Compound  Space group  Functional  Remark  Result
HoRh3C  Pm-3m  DFT-HSE06  -  Seebeck coefficient S (undoped, DOS scattering, 600 K) 32 uV/K
WMo3Se8  P-6m2  r²SCAN+SOC  The undoped crystal's own electrons and holes change the coefficient by 10 μV/K or more up to 10¹⁸ per cm³ at 900 K, and the second set's often at heavier doping and lower temperature too. Those values hang on the gap, and on giving electrons and holes the same relaxation time. r2SCAN usually makes a gap too narrow  Seebeck coefficient S (undoped, DOS scattering, 600 K) 401 uV/K; Seebeck coefficient S (undoped, DOS scattering, 900 K) 340 uV/K
cubic K2PtBr6  -  HSE06+SOC  -  Seebeck coefficient S (undoped, DOS scattering, 900 K) -1047 uV/K
Cd4OS3  Pmn2_1  HSE06+SOC  -  Seebeck coefficient S (undoped, DOS scattering, 900 K) -974 uV/K